Simulation summary

With harmonic transition-state theory on optB88-vdW//rev-vdW-DF2, we obtain for the elementary step O3* + * → O2* + O* on Ni(111) (remark: the same calculation in rev-vdW-DF2 missed its lab check on barriers; it probably has a faster way to split; no saddle, as the path falls straight to the products) a log₁₀(k_−1/s⁻¹), reverse step, per site with θ = 1 for each reacting adsorbate, T = 300 °C of -12.8 and a common logarithm of the reaction probability per molecule striking the surface from the gas at 300 °C of 0.0. Calculations on surface decomposition of WOCl4* to WOCl3* + Cl* on the Si termination of tetragonal-phase WSi2(112) with harmonic transition-state theory on rev-vdW-DF2 (remark: this method missed its lab check on barriers; the surface itself rearranges; the barrier may be too low, as DFT didn't follow the whole path; the saddle is mainly another motion than the bond's breaking) yield a log₁₀(k_−1/s⁻¹), reverse step, per site with θ = 1 for each reacting adsorbate, T = 300 °C of -0.9. Calculations on the reaction Al(CH3)2I* → Al(CH3)I* + CH3* on Cu(111) with harmonic transition-state theory on RPBE//rev-vdW-DF2 (remark: a bond is so stretched that an adsorbate may be little more than its pieces) yield a log₁₀(k_−1/s⁻¹), reverse step, per site with θ = 1 for each reacting adsorbate, T = 300 °C of 10.2. With harmonic transition-state theory on r²SCAN+rVV10//rev-vdW-DF2, we obtain for the reaction Al(acac)I2* → AlI2* + acac* on Al-terminated θ-CuAl2(001) (acac: acetylacetonate) (remark: the same calculation in rev-vdW-DF2 missed its lab check on barriers; the surface itself rearranges; DFT didn't follow the whole path) a log₁₀(k_−1/s⁻¹), reverse step, per site with θ = 1 for each reacting adsorbate, T = 300 °C of 5.6.